Computed values

When PbCdRhIr (F-43m, No. 216) is calculated with DFT-LDA, the heat of formation is 0.2 eV/atom.